chromium–yttrium neutral-atom pair in isolation, lowest state found, impact parameter b = 0, vs. Ecm | scalar-relativistic PBE0 (remark: not checked against measurements) | classical turning point at 1 eV: 1.871 Å | classical turning point at 3 eV: 1.694 Å | classical turning point at 10 eV: 1.486 Å | classical turning point at 30 eV: 1.269 Å | classical turning point at 100 eV: 1.021 Å | classical turning point at 300 eV: 0.803 Å
a-Ta2O5 (4.7 OH/nm²), reaction O-H* + Hf(NMe2)4 → O-Hf(NMe2)3* + HNMe2 (Hf(NMe2)4 = tetrakis(dimethylamido)hafnium) at a full inhibitor layer of butylphosphonic acid (bound by BuPO3H2 + OH* → PC4H10O3* + H2O; 4.7 per nm²), less one molecule per cell,, 1.27 nm² surface unit cell | optB88-vdW//r2SCAN+rVV10 (remark: not checked against measurements; a lower path may exist; from a constrained structure, not a true saddle; one patch of a glass that a learned potential made; the reference layer relaxed to a lower form; the slab has a lower form) | ΔETS (vs. separated reactants): 4.06 eV | barrier height measured from the adsorbed state: 5.25 eV
the reaction Al(acac)Cl2* → Al(acac)Cl* + Cl* on Al/Ni-terminated NiAl(110), acac: acetylacetonate | optB88-vdW//rev-vdW-DF2 (remark: this method puts whole depositions too far uphill) | reaction energy E_rxn, non-interacting separate adsorbates: -0.07 eV
monolayer MoS2, after adsorbing 8.6 H per nm², reaction 1/2 H2(g) → H(surface), 1.40 nm² cell | rev-vdW-DF2//r2SCAN+rVV10 (remark: not checked against measurements; a rebuilt layer, which a real surface needn't reach) | mean differential reaction energy over the range from zero to this coverage: 0.89 eV | average reaction energy from 5.7 per nm² to this coverage: 0.01 eV
diamond cubic Si in Fd-3m, Zr on Si's site, neutral, Zr relaxed off the site, 1e20 defects/cm³ | r2SCAN + T-matrix and Boltzmann transport (remark: this method missed its lab check) | mean defect scattering rate of 1 THz phonons: 0.39 ns⁻¹ | mean defect scattering rate of 1.5 THz phonons: 2.7 ns⁻¹ | mean defect scattering rate of 2 THz phonons: 20 ns⁻¹ | mean defect scattering rate of 3 THz phonons: 260 ns⁻¹ | mean defect scattering rate of 4 THz phonons: 200 ns⁻¹ | mean defect scattering rate of 6 THz phonons: 150 ns⁻¹
gas-phase dissociative ionization e⁻ + GaMe(OH2) → Ga(OH2) + CH3⁺ + 2 e⁻ | CCSD(T)//ωB97X-D3(BJ) (remark: not checked against measurements) | thermodynamic energy threshold E_thr at 0 K: 12.49 eV
C2H6* on Hf/N-terminated HfN(100) | detailed balance with unit sticking on r2SCAN+rVV10//rev-vdW-DF2 (remark: the same calculation in rev-vdW-DF2 missed its lab check on binding energies; the program warned about an electronic state) | base-10 logarithm of the desorption rate constant in s⁻¹ at 200 °C: 10.8 | base-10 logarithm of the desorption rate constant in s⁻¹ at 300 °C: 11.3 | base-10 logarithm of the desorption rate constant in s⁻¹ at 400 °C: 11.7
the gas-phase dissociative ionization e⁻ + B(SH) → B + SH⁺ + 2 e⁻ | CCSD(T)//ωB97X-D3(BJ) (remark: not checked against measurements) | thermodynamic energy threshold E_thr at 0 K: 14.41 eV
monoclinic (P21/c) HfO2 with Al on 6.25% of the cation sites and compensating vacancies on 1.56% of the O sites, clamped to the polar phase's (001) plane at 0% biaxial strain, in its own lowest orientation, one quasi-random Hf30Al2O63 cell | r2SCAN+rVV10 | Bader charge of Al (average): 2.59 e | Bader charge of Hf (average): 2.72 e | Bader charge of O (average): -1.38 e
β-silicon nitride in P63/m, #176, native Si interstitial, net magnetization 0 μB (q = +2), 1 μB (q = +1) | DD-r2SCAN (remark: such values missed their lab check) | vertical emission energy for radiative electron capture at charge state +2: 3.52 eV | vertical photoionization energy for electron emission from charge state +1: 5.05 eV | vertical emission energy for radiative capture of a hole by the defect in charge state +1: 1.90 eV | vertical photoionization energy for hole emission from charge state +2: 3.43 eV
HfZrO4 (HZO) in Pc, #7, native O interstitial adjacent to a native O interstitial, polar orthorhombic phase, Hf and Zr in alternate (001) planes, charge 0, on the O site with 2 Zr at 2.04 to 2.16 Å and 1 Hf at 2.13 Å, atom: Hf with 8 O at 2.04 to 2.66 Å, 2.7 Å from the defect | HSE06 ΔSCF on r2SCAN geometries (remark: such values missed their lab check, which had only other elements; the frozen core may make Hf's shifts 10 to 20% too large) | ΔEB(Hf 4f) relative to the perfect crystal: 0.04 eV
gaseous HfFCl2⁻, anion of: dichlorofluorohafnium | ωB97M-V//ωB97X-D3(BJ) | spin multiplicity of the lowest electronic state: 1